Within PBE+rVV10L, NbTi₂N₃ (I4/mmm, No. 139) is found to have an average DOS within approximately ±0.4 eV of the Fermi level of 0.427 states/eV per atom.
Within DFT (r2SCAN), fcc lanthanum metal is found to have an average DOS within approximately ±0.4 eV of the Fermi level of 1.643 states/eV per atom.